With r2SCAN shifted to the HSE06 gap, we obtain for Na2Nb4O11 (Cc, monoclinic) a direct absorption edge (α = 1 μm⁻¹) of 4.53 eV, a calculated onset–gap separation (E_onset − E_gap) of 0.26 eV, a direct absorption edge (α = 10 μm⁻¹) of 4.68 eV, a direct-transition absorption coefficient α(589 nm) of 0.00 per μm and an ideal solar cell efficiency for a 0.5 μm thick absorber with direct absorption only of 0.0 %.